Simulation summary

splitting of Ru(CO)3* into co-products Ru(CO)2* and CO* on the (10-15) face of ruthenium by harmonic transition-state theory on r²SCAN+rVV10//rev-vdW-DF2 (remark: the same calculation in rev-vdW-DF2 missed its lab check on barriers) => log₁₀ of the forward rate constant kf (s⁻¹) at 200 °C 12.8, log₁₀ of the forward rate constant kf (s⁻¹) at 300 °C 12.8, log₁₀ of the forward rate constant kf (s⁻¹) at 400 °C 12.9, log10 of the reverse rate coefficient in s⁻¹ per surface site at 300 °C, for unit coverages of the reacting species 10.2